DFT results

ordered Hf₀.₅Ti₀.₅S₀.₅Se₁.₅ in P3m1, Cl-on-Se substitution (site 3 of 3), 1 in 12 by optB88-vdW → density of states within about 0.4 eV of the Fermi level 0.265 states/eV per atom
ordered Ge₂.₅Si₀.₅N₄ in I4̄ by PBE0@PBE → calculated widest gap near the Fermi level 4.508 eV, calculated gap between filled and empty levels 4.508 eV
Ba₅Si₃ in P4/ncc by vdW-DF-cx → density of states within about 0.4 eV of the Fermi level 0.588 states/eV per atom
SrCo₂As₂ in I4/mmm, Si-on-As substitution, 10% Si by DFT-PBE → density of states within about 0.4 eV of the Fermi level 0.721 states/eV per atom, spin polarisation near the Fermi level 14.60 %, net spin moment of the cell 5.333 μB, largest spin moment on one atom 0.570 μB
Si3GeO8 in P3 by DFT-PBE → calculated band gap 4.5 eV
LiSr₄Mg in I422, neutral missing Li atom, 24-atom cell by DFT-PBEsol → density of states within about 0.4 eV of the Fermi level 1.159 states/eV per atom
tr3-calcium disilicide, (101̄1) facet, 9.7 Å film by DFT-PBEsol → mean distance to the nearest neighbour 2.576 Å, distance between the film's outermost nuclei 7.345 Å, shortest distance between two atoms 2.357 Å
CoPtSi2 in P21 by DFT-PBEsol → shortest distance between two atoms 2.307 Å